Computed values

SrPbTi2O6 (space group I-42m) was studied in revPBE (remark: doubtful: it includes the strain energy of another functional's geometry), where its heat of formation equals -2.50 eV atom⁻¹.
Within PBE, InGaAlAs3 (space group Cm) (remark: doubtful: it includes the strain energy of another functional's geometry) is found to have a heat of formation of -0.34 eV atom⁻¹.
Within PET-OMat-S (machine-learned potential), PtIrAl intermetallic (space group #156) is found to have a heat of formation of -0.56 eV atom⁻¹.
fluorite-type PtGa₂ was studied in LDA (remark: doubtful: it includes the strain energy of another functional's geometry), where its heat of formation equals -0.55 eV atom⁻¹.
W₃MoS₅Se₃ (space group #8) was studied in PBE+D3(BJ), where its heat of formation equals -0.81 eV atom⁻¹.
Within LDA, niobium ruthenium oxide (NbRu₃O₈) (space group #65) (remark: doubtful: it includes the strain energy of another functional's geometry) is found to have a heat of formation of -1.80 eV atom⁻¹.
Within SevenNet-0 (machine-learned potential), ZrSn₂SiO₈ (space group #156) is found to have a heat of formation of -2.10 eV atom⁻¹.
Pt₂Hg₃Sn intermetallic (space group #160) was studied in optB88-vdW, where its heat of formation equals -0.01 eV atom⁻¹.